Within r2SCAN+rVV10 shifted to the HSE06 gap, triclinic C22H20N2O8 (space group P-1) is found to have a direct optical absorption onset E_onset at 1 μm⁻¹ of 4.45 eV, a calculated energy difference ΔE (absorption onset minus band gap) of 0.33 eV, a direct optical absorption onset E_onset at 10 μm⁻¹ of 4.54 eV, an α_dir(589 nm) of 0.00 per μm and a theoretical maximum power conversion efficiency of a 0.5 μm thick solar cell from direct absorption of 0.0 %. Within r²SCAN, Y3Ni2Sn4 (space group C2/m) is found to have a V/N of 23.4 A^3/atom. Within r²SCAN, tetragonal La6Ir4Pd (space group I-42m) is found to have a Bader partial charge averaged over La sites of 1.31 e, a Bader partial charge averaged over Ir sites of -1.75 e and a Bader partial charge averaged over Pd sites of -0.88 e. C8H15AlN4O8P2 (space group P-1) was studied in r2SCAN+rVV10, where its V/N equals 9.5 A^3/atom. Within r2SCAN+rVV10, Tl2ZnCl4 (space group P21/m) is found to have an average Bader volume of Tl of 30.6 Å^3, an average Bader volume of Zn of 11.9 Å^3 and an average Bader volume of Cl of 30.2 Å^3. cubic BaPdAl (space group P213) was studied in r²SCAN, where its magnitude of CQ(Pd) equals 180 MHz, its highest NQR transition frequency for Pd equals 54.1 MHz, its electric field gradient (EFG) Vzz at aluminum nuclei equals 3.31 ×10²¹ V/m², its electric field gradient asymmetry η at the aluminum nucleus equals 0.00, its magnitude of CQ(Al) equals 11.7 MHz and its highest NQR transition frequency for Al equals 3.52 MHz. monoclinic Cs3VCl6 (space group P21/c) was studied in r2SCAN+U+rVV10, where its μ_0M_s equals 0.069 T. Within r²SCAN, monoclinic V2MnPd6 (space group C2/m) is found to have a V magnetic moment of -1.95 μ_B and a Mn magnetic moment of 3.94 μ_B. Within r²SCAN, rhombohedral Sc4PdPt2Zn (space group R-3m) is found to have an unscreened plasma frequency of 4.78 eV, a √⟨v_F²⟩ of 5.14 ×10⁵ m/s, a ρ0λ product of 11.7 ×10⁻¹⁶ Ω m², a lowest Drude plasma frequency of 4.50 eV, an ωp,max of 4.92 eV and a ρ0λ along the best axis of 11.1 ×10⁻¹⁶ Ω m². tetragonal Ta5W4Fe (space group P4/mmm) was studied in r²SCAN, where its calculated VBM–CBM gap equals 0.00 eV. Within r2SCAN+U+rVV10 shifted to the HSE06 gap, monoclinic PbCdMn2Br8 (space group P2/m) is found to have a zero-frequency electronic refractive index of 2.08, an electronic contribution to the dielectric constant of 4.33, a real refractive index (589 nm) of 2.16, a birefringence Δn at long wavelengths of 0.021, a Δn(589 nm) of 0.013 and an Abbe number (νd) of 18. Within r2SCAN+rVV10 shifted to the HSE06 gap, Bi2OS2 (space group C2/m) is found to have a refractive index (589 nm, 48° from c) of 3.26, an index of refraction at 589 nm along a principal axis tilted 36° from a of 3.31 and a refractive index along the b axis at 589 nm of 3.53. monoclinic CuGaI2Br2 (space group C2) was studied in r2SCAN+rVV10, where its V/N equals 32.0 A^3/atom. Within r²SCAN, cubic MgCuP (space group F-43m) is found to have an energy above the hull (EAH) of 57 meV atom⁻¹, an E_coh of 3.45 eV/atom and a ρ_calc of 4.05 g/cm^3. Ca4PdSn (space group C2/c) was studied in r²SCAN, where its net spin moment with SOC equals 0.32 μB per formula unit. Within HSE06, monoclinic Cu2C5NH4SCl (space group Pc) is found to have a calculated VBM–CBM gap of 2.60 eV.